formula, symmetry, functional, largest spin magnetic moment in an atom-centered sphere [μ_B]
Gd4N2S3, C2/m, DFT-r2SCAN, 6.84